Relaxed structures from a DFT study of Fe on Nb's site at the top of the slip by 1/2[1-11] on (110) in Nb (Im-3m)

They can include metastable forms and reference structures, such as a clean host or a free molecule. Learned potentials proposed many of the starting structures, and made any amorphous part.

A guest at one site (FeNb107, net moment 0.4 μB), relaxed in r2SCAN with the slip held:
108
Lattice="7.6295 -5.3949 0 1.9074 10.7897 0 -1.4305 0 21.1812" pbc="T T T"
Nb 5.783 -4.045 1.079
Nb 7.648 -1.405 1.078
Nb 1.889 -1.294 1.08
Nb 4.768 -1.348 1.081
Fe 0.955 1.349 1.082
Nb 3.754 1.349 1.079
Nb 6.671 1.344 1.08
Nb 2.858 4.044 1.081
Nb 5.722 4.046 1.079
Nb 8.586 4.048 1.078
Nb 1.907 6.743 1.079
Nb 4.773 6.748 1.08
Nb 3.815 -2.697 3.396
Nb 6.677 -2.699 3.407
Nb 0.018 0.027 3.363
Nb 2.857 0.003 3.408
Nb 5.72 -0.002 3.396
Nb 1.89 2.672 3.366
Nb 4.768 2.696 3.407
Nb 7.639 2.707 3.41
Nb 0.952 5.392 3.408
Nb 3.807 5.385 3.41
Nb 6.678 5.395 3.407
Nb 2.863 8.095 3.408
Nb 5.732 -4.053 5.715
Nb 7.638 -1.354 5.717
Nb 1.899 -1.343 5.718
Nb 4.768 -1.35 5.734
Nb 6.675 1.345 5.721
Nb 0.952 1.35 5.716
Nb 3.805 1.356 5.715
Nb 2.86 4.045 5.726
Nb 5.723 4.046 5.729
Nb 8.585 4.048 5.726
Nb 1.908 6.744 5.729
Nb 4.77 6.745 5.721
Nb 3.815 -2.696 8.078
Nb 6.679 -2.7 8.07
Nb -0.001 -0.004 8.077
Nb 2.861 0.003 8.068
Nb 5.721 -0.005 8.079
Nb 1.908 2.703 8.077
Nb 4.768 2.697 8.074
Nb 7.627 2.696 8.075
Nb 0.951 5.398 8.074
Nb 3.815 5.396 8.076
Nb 6.677 5.392 8.074
Nb 2.862 8.092 8.074
Nb 5.246 -2.695 10.58
Nb 1.431 -0.002 10.581
Nb 4.288 -0.001 10.582
Nb 7.151 0.002 10.582
Nb 0.475 2.697 10.584
Nb 3.338 2.697 10.582
Nb 6.199 2.699 10.584
Nb 2.386 5.394 10.583
Nb 5.246 5.396 10.582
Nb 8.106 5.395 10.586
Nb 1.431 8.091 10.582
Nb 4.293 8.091 10.582
Nb 3.337 -1.348 12.935
Nb 6.199 -1.349 12.934
Nb -0.476 1.349 12.936
Nb 5.243 1.348 12.936
Nb 2.381 1.35 12.933
Nb 1.431 4.047 12.933
Nb 4.292 4.046 12.933
Nb 7.154 4.045 12.935
Nb 0.477 6.741 12.932
Nb 3.34 6.744 12.935
Nb 6.202 6.744 12.935
Nb 2.383 9.441 12.934
Nb 5.246 -2.697 15.263
Nb 1.43 -0.002 15.263
Nb 4.292 0.001 15.253
Nb 7.151 0 15.258
Nb 0.48 2.7 15.256
Nb 3.338 2.699 15.259
Nb 6.199 2.699 15.258
Nb 2.384 5.394 15.257
Nb 5.246 5.397 15.258
Nb 8.105 5.391 15.257
Nb 1.43 8.09 15.258
Nb 4.291 8.091 15.254
Nb 6.21 -1.354 17.617
Nb 3.34 -1.348 17.594
Nb -0.474 1.347 17.613
Nb 5.24 1.347 17.609
Nb 2.373 1.356 17.618
Nb 1.428 4.043 17.606
Nb 4.29 4.047 17.602
Nb 7.153 4.048 17.606
Nb 0.475 6.742 17.601
Nb 3.341 6.749 17.608
Nb 6.211 6.737 17.615
Nb 2.376 9.445 17.616
Nb 5.247 -2.699 19.94
Nb 1.431 -0.001 19.943
Nb 7.15 -0.002 19.941
Nb 3.337 2.698 19.943
Nb 6.206 2.709 19.938
Nb 2.376 5.385 19.939
Nb 5.247 5.397 19.94
Nb 1.431 8.094 19.94
Nb 4.29 0 19.955
Nb 0.457 2.667 19.989
Nb 8.127 5.423 19.986
Nb 4.293 8.093 19.956

A guest at one site (FeNb107, net moment 1.1 μB), relaxed in r2SCAN with the slip held:
108
Lattice="7.6295 -5.3949 0 1.9074 10.7897 0 -1.4305 0 21.1812" pbc="T T T"
Nb 5.721 -4.045 1.075
Nb 1.915 -1.351 1.075
Nb 4.774 -1.354 1.077
Nb 7.631 -1.354 1.091
Nb 0.963 1.344 1.071
Nb 3.821 1.345 1.097
Nb 6.674 1.35 1.108
Nb 2.857 4.047 1.107
Nb 8.58 4.048 1.08
Nb 5.713 4.056 1.106
Nb 1.902 6.744 1.101
Nb 4.762 6.75 1.086
Nb 3.818 -2.7 3.416
Nb 6.7 -2.712 3.433
Nb 0.005 -0.003 3.411
Nb 2.87 0.003 3.43
Nb 1.916 2.697 3.437
Nb 7.617 2.701 3.44
Nb 0.948 5.397 3.447
Nb 6.673 5.391 3.434
Nb 2.842 8.102 3.438
Nb 5.734 -0.014 3.452
Nb 4.764 2.701 3.46
Nb 3.797 5.411 3.457
Nb 5.725 -4.041 5.732
Nb 1.917 -1.361 5.733
Nb 4.798 -1.365 5.767
Nb 7.649 -1.366 5.768
Nb 0.974 1.316 5.755
Nb 3.838 1.344 5.773
Nb 6.678 1.345 5.782
Nb 2.848 4.057 5.783
Nb 5.694 4.053 5.777
Nb 8.568 4.077 5.757
Nb 1.881 6.764 5.774
Nb 4.744 6.754 5.775
Fe 0.008 -0.002 7.925
Nb 2.844 0.001 8.046
Nb 6.698 5.385 8.047
Nb 6.755 -2.883 8.091
Nb 3.821 -2.702 8.07
Nb 5.744 -0.093 8.127
Nb 1.928 2.691 8.112
Nb 4.762 2.701 8.121
Nb 7.607 2.705 8.113
Nb 0.949 5.397 8.14
Nb 3.781 5.496 8.13
Nb 2.789 8.278 8.09
Nb 1.362 0.016 10.442
Nb 8.181 5.375 10.439
Nb 5.251 -2.665 10.534
Nb 4.288 8.067 10.532
Nb 4.243 0.021 10.564
Nb 7.127 0.045 10.628
Nb 3.329 2.69 10.616
Nb 6.205 2.71 10.614
Nb 0.452 2.767 10.602
Nb 2.406 5.343 10.63
Nb 5.295 5.384 10.562
Nb 1.454 8.011 10.6
Nb 3.325 -1.352 12.899
Nb 6.176 -1.337 12.929
Nb -0.488 1.344 12.871
Nb 2.365 1.334 12.909
Nb 5.232 1.356 12.949
Nb 1.424 4.039 12.939
Nb 4.308 4.042 12.947
Nb 7.171 4.059 12.902
Nb 0.484 6.747 12.939
Nb 3.361 6.734 12.926
Nb 6.211 6.75 12.896
Nb 2.393 9.443 12.87
Nb 5.245 -2.697 15.219
Nb 1.425 0.003 15.214
Nb 4.279 0.006 15.241
Nb 0.475 2.699 15.237
Nb 5.257 5.391 15.237
Nb 8.113 5.391 15.21
Nb 1.435 8.088 15.233
Nb 4.29 8.092 15.218
Nb 7.144 0.002 15.262
Nb 3.339 2.698 15.267
Nb 6.199 2.698 15.261
Nb 2.39 5.391 15.262
Nb 3.335 -1.346 17.572
Nb 6.195 -1.345 17.591
Nb -0.475 1.348 17.569
Nb 2.379 1.355 17.59
Nb 5.242 1.352 17.613
Nb 1.426 4.048 17.605
Nb 4.291 4.046 17.611
Nb 7.157 4.04 17.585
Nb 0.478 6.741 17.6
Nb 3.341 6.742 17.589
Nb 6.205 6.74 17.569
Nb 2.388 9.438 17.565
Nb 5.249 -2.703 19.911
Nb 1.434 -0.002 19.913
Nb 4.289 -0.001 19.938
Nb 7.145 0.002 19.943
Nb 0.476 2.697 19.93
Nb 3.334 2.701 19.95
Nb 6.196 2.7 19.944
Nb 2.38 5.4 19.947
Nb 5.249 5.395 19.927
Nb 8.113 5.39 19.906
Nb 1.432 8.094 19.923
Nb 4.296 8.091 19.911

A guest at one site (FeNb107, net moment 0.9 μB), relaxed in r2SCAN with the slip held:
108
Lattice="7.6295 -5.3949 0 1.9074 10.7897 0 -1.4305 0 21.1812" pbc="T T T"
Nb 5.732 -4.055 1.103
Nb 7.639 -1.354 1.1
Nb 1.9 -1.342 1.103
Nb 4.768 -1.349 1.077
Nb 0.955 1.348 1.095
Nb 6.673 1.345 1.096
Nb 3.805 1.357 1.102
Nb 2.859 4.046 1.091
Nb 5.72 4.046 1.092
Nb 8.584 4.046 1.092
Nb 1.908 6.743 1.088
Nb 4.771 6.749 1.097
Nb 3.815 -2.694 3.448
Nb 6.677 -2.704 3.43
Nb 2.859 0.006 3.431
Nb 5.722 -0.004 3.447
Nb 4.769 2.699 3.438
Nb 7.639 2.706 3.436
Nb 0.954 5.39 3.436
Nb 3.806 5.387 3.436
Nb 6.675 5.395 3.437
Nb 2.861 8.098 3.437
Nb 0.016 0.027 3.467
Nb 1.89 2.669 3.466
Nb 5.766 -4.05 5.74
Nb 7.647 -1.407 5.738
Nb 1.889 -1.29 5.741
Nb 4.768 -1.348 5.743
Fe 0.956 1.349 5.726
Nb 6.678 1.341 5.739
Nb 3.77 1.354 5.737
Nb 2.855 4.038 5.743
Nb 5.722 4.046 5.747
Nb 8.588 4.052 5.743
Nb 1.908 6.743 5.743
Nb 4.766 6.751 5.741
Nb 0.021 0.018 8.023
Nb 1.887 2.68 8.028
Nb 3.808 -2.69 8.058
Nb 6.677 -2.701 8.073
Nb 2.86 0.003 8.072
Nb 5.73 -0.006 8.057
Nb 4.768 2.691 8.076
Nb 7.638 2.704 8.077
Nb 0.955 5.384 8.079
Nb 3.805 5.389 8.078
Nb 6.676 5.402 8.076
Nb 2.859 8.103 8.079
Nb 5.239 -2.698 10.577
Nb 1.429 -0.005 10.554
Nb 4.296 0.003 10.574
Nb 7.145 0.011 10.575
Nb 0.476 2.701 10.555
Nb 3.331 2.693 10.563
Nb 6.199 2.705 10.578
Nb 2.381 5.389 10.585
Nb 5.248 5.391 10.578
Nb 8.118 5.4 10.56
Nb 1.433 8.092 10.585
Nb 4.296 8.082 10.575
Nb 3.336 -1.346 12.922
Nb 6.198 -1.348 12.923
Nb -0.475 1.348 12.918
Nb 2.38 1.35 12.919
Nb 5.24 1.351 12.924
Nb 1.43 4.044 12.918
Nb 4.291 4.048 12.926
Nb 7.157 4.045 12.923
Nb 0.476 6.74 12.926
Nb 3.34 6.743 12.927
Nb 6.203 6.743 12.924
Nb 2.385 9.441 12.921
Nb 5.246 -2.698 15.242
Nb 1.431 -0.001 15.242
Nb 4.288 0 15.244
Nb 7.15 0.001 15.243
Nb 0.476 2.698 15.243
Nb 3.338 2.7 15.243
Nb 6.198 2.697 15.246
Nb 2.385 5.396 15.245
Nb 5.248 5.395 15.246
Nb 8.108 5.394 15.245
Nb 1.43 8.09 15.245
Nb 4.294 8.092 15.247
Nb 6.198 -1.35 17.591
Nb 3.338 -1.347 17.597
Nb -0.477 1.348 17.595
Nb 5.243 1.348 17.596
Nb 2.38 1.352 17.592
Nb 1.43 4.049 17.591
Nb 4.291 4.047 17.594
Nb 7.154 4.043 17.595
Nb 0.477 6.742 17.592
Nb 3.34 6.745 17.598
Nb 6.203 6.742 17.594
Nb 2.385 9.441 17.594
Nb 5.246 -2.699 19.941
Nb 1.432 0 19.941
Nb 4.292 0.001 19.932
Nb 7.15 -0.001 19.935
Nb 0.479 2.702 19.93
Nb 3.336 2.699 19.936
Nb 6.198 2.697 19.937
Nb 2.384 5.396 19.936
Nb 5.247 5.396 19.937
Nb 8.106 5.39 19.932
Nb 1.43 8.093 19.937
Nb 4.293 8.091 19.933

A guest at one site (FeNb107, net moment 0.5 μB), relaxed in r2SCAN with the slip held:
108
Lattice="7.6295 -5.3949 0 1.9074 10.7897 0 -1.4305 0 21.1812" pbc="T T T"
Nb 5.726 -4.049 1.091
Nb 4.771 -1.352 1.106
Nb 7.631 -1.352 1.095
Nb 1.906 -1.348 1.093
Nb 0.937 1.319 1.139
Nb 3.815 1.347 1.097
Nb 6.682 1.36 1.093
Nb 2.852 4.037 1.094
Nb 5.719 4.049 1.096
Nb 8.598 4.075 1.137
Nb 1.906 6.748 1.095
Nb 4.769 6.747 1.105
Nb 6.698 -2.757 3.42
Nb 3.816 -2.698 3.418
Fe -0.001 -0.001 3.423
Nb 2.807 -0.002 3.419
Nb 5.719 -0.009 3.423
Nb 1.908 2.695 3.425
Nb 4.768 2.698 3.426
Nb 7.628 2.701 3.423
Nb 0.953 5.395 3.424
Nb 3.817 5.404 3.422
Nb 6.731 5.396 3.419
Nb 2.84 8.152 3.42
Nb 5.726 -4.045 5.721
Nb 1.906 -1.35 5.723
Nb 4.772 -1.353 5.711
Nb 7.632 -1.353 5.727
Nb 0.94 1.32 5.684
Nb 3.815 1.345 5.727
Nb 6.682 1.36 5.73
Nb 2.851 4.036 5.731
Nb 5.721 4.05 5.726
Nb 8.6 4.075 5.683
Nb 1.904 6.749 5.725
Nb 4.765 6.746 5.71
Nb 3.813 -2.698 8.073
Nb 6.69 -2.701 8.063
Nb 0.002 -0.002 8.062
Nb 2.854 -0.003 8.059
Nb 5.722 -0.006 8.07
Nb 1.91 2.693 8.075
Nb 4.77 2.699 8.076
Nb 7.627 2.704 8.073
Nb 0.953 5.395 8.079
Nb 3.814 5.401 8.069
Nb 6.685 5.399 8.057
Nb 2.845 8.093 8.062
Nb 5.246 -2.696 10.572
Nb 1.428 0.001 10.574
Nb 4.288 0.002 10.574
Nb 7.15 0 10.581
Nb 0.476 2.7 10.576
Nb 3.339 2.698 10.581
Nb 6.2 2.694 10.58
Nb 2.386 5.395 10.581
Nb 5.248 5.392 10.573
Nb 8.107 5.394 10.573
Nb 1.43 8.091 10.576
Nb 4.292 8.091 10.57
Nb 3.338 -1.35 12.927
Nb 6.197 -1.349 12.928
Nb -0.479 1.349 12.927
Nb 2.384 1.348 12.926
Nb 5.245 1.348 12.93
Nb 1.431 4.046 12.93
Nb 4.291 4.048 12.929
Nb 7.153 4.047 12.929
Nb 0.478 6.742 12.93
Nb 3.34 6.746 12.928
Nb 6.198 6.744 12.927
Nb 2.386 9.441 12.925
Nb 5.245 -2.699 15.249
Nb 1.429 0.002 15.248
Nb 0.477 2.699 15.249
Nb 3.338 2.698 15.25
Nb 5.248 5.394 15.25
Nb 8.107 5.395 15.25
Nb 1.43 8.093 15.249
Nb 4.29 -0.002 15.253
Nb 7.152 0 15.251
Nb 6.2 2.696 15.251
Nb 2.385 5.396 15.253
Nb 4.291 8.092 15.251
Nb 6.199 -1.35 17.603
Nb 3.338 -1.348 17.598
Nb 2.384 1.347 17.602
Nb 5.247 1.35 17.604
Nb -0.475 1.351 17.598
Nb 1.43 4.045 17.603
Nb 4.292 4.048 17.603
Nb 7.151 4.045 17.6
Nb 0.477 6.744 17.603
Nb 3.336 6.742 17.598
Nb 6.198 6.745 17.605
Nb 2.384 9.44 17.607
Nb 4.29 -0.004 19.946
Nb 7.151 0.001 19.939
Nb 0.476 2.692 19.942
Nb 3.336 2.697 19.937
Nb 6.198 2.703 19.94
Nb 2.385 5.399 19.945
Nb 8.108 5.394 19.947
Nb 4.293 8.092 19.928
Nb 5.258 -2.705 19.951
Nb 1.422 0.006 19.951
Nb 5.255 5.389 19.95
Nb 1.42 8.1 19.95

A guest at one site (FeNb107, net moment 0.3 μB), relaxed in r2SCAN with the slip held:
108
Lattice="7.6295 -5.3949 0 1.9074 10.7897 0 -1.4305 0 21.1812" pbc="T T T"
Nb 1.928 -1.32 1.019
Nb 3.798 1.319 1.021
Nb 5.724 -4.044 1.053
Nb 7.628 -1.351 1.052
Nb 4.768 -1.348 1.066
Nb 0.956 1.349 1.064
Nb 6.675 1.347 1.065
Nb 2.859 4.044 1.064
Nb 5.713 4.035 1.067
Nb 8.582 4.048 1.064
Nb 4.769 6.746 1.065
Nb 1.914 6.754 1.067
Nb 3.804 -2.692 3.399
Nb 6.675 -2.698 3.421
Nb 0.01 -0.006 3.398
Nb 2.861 -0.001 3.401
Nb 5.713 0.007 3.399
Nb 1.917 2.691 3.399
Nb 4.768 2.694 3.408
Nb 7.631 2.698 3.413
Nb 0.951 5.392 3.406
Nb 3.814 5.395 3.412
Nb 6.678 5.398 3.406
Nb 2.862 8.097 3.407
Nb 5.722 -4.048 5.735
Nb 1.907 -1.35 5.732
Nb 4.768 -1.35 5.724
Nb 7.63 -1.348 5.733
Nb 0.954 1.349 5.724
Nb 3.816 1.349 5.731
Nb 6.675 1.348 5.729
Nb 2.861 4.046 5.729
Nb 5.721 4.046 5.728
Nb 8.584 4.048 5.73
Nb 1.908 6.745 5.73
Nb 4.769 6.745 5.73
Nb 3.814 -2.697 8.083
Nb 6.676 -2.698 8.08
Nb 0.003 0 8.082
Nb 2.862 0.001 8.082
Nb 5.719 0.001 8.081
Nb 1.908 2.698 8.081
Nb 4.769 2.697 8.081
Nb 7.629 2.697 8.083
Nb 0.952 5.393 8.08
Nb 3.815 5.393 8.083
Nb 6.677 5.397 8.081
Nb 2.86 8.091 8.083
Nb 5.245 -2.697 10.591
Nb 1.43 -0.001 10.589
Nb 4.289 0 10.589
Nb 7.151 -0.002 10.59
Nb 0.477 2.697 10.588
Nb 3.339 2.699 10.588
Nb 6.199 2.698 10.588
Nb 2.384 5.396 10.588
Nb 5.247 5.396 10.591
Nb 8.109 5.394 10.59
Nb 1.43 8.092 10.59
Nb 4.291 8.091 10.59
Nb 3.338 -1.349 12.947
Nb 6.2 -1.347 12.936
Nb 5.244 1.347 12.941
Nb -0.476 1.35 12.947
Nb 2.385 1.35 12.939
Nb 1.43 4.045 12.941
Nb 4.291 4.045 12.941
Nb 7.153 4.047 12.942
Nb 0.478 6.744 12.943
Nb 3.338 6.744 12.942
Nb 6.199 6.743 12.938
Nb 2.383 9.44 12.94
Nb 5.246 -2.697 15.25
Nb 1.43 0.001 15.27
Nb 4.282 0.006 15.273
Nb 7.151 -0.003 15.265
Nb 0.488 2.692 15.272
Nb 3.337 2.693 15.264
Nb 6.198 2.697 15.258
Nb 2.385 5.395 15.259
Nb 5.248 5.398 15.264
Nb 8.115 5.388 15.272
Nb 1.431 8.096 15.263
Nb 4.282 8.099 15.272
Nb 6.197 -1.351 17.618
Nb 3.336 -1.349 17.607
Nb -0.477 1.348 17.605
Nb 5.246 1.347 17.607
Nb 1.43 4.044 17.606
Nb 4.285 4.035 17.604
Nb 7.153 4.048 17.606
Nb 3.34 6.746 17.607
Nb 6.2 6.745 17.619
Nb 0.486 6.755 17.604
Nb 2.401 9.47 17.649
Nb 2.364 1.32 17.652
Nb 5.245 -2.697 19.926
Fe 1.431 0 19.926
Nb 4.233 -0.001 19.925
Nb 7.148 -0.007 19.925
Nb 0.498 2.643 19.926
Nb 3.337 2.694 19.927
Nb 6.199 2.697 19.926
Nb 2.384 5.395 19.926
Nb 5.25 5.402 19.927
Nb 8.165 5.396 19.928
Nb 1.431 8.095 19.926
Nb 4.271 8.147 19.926
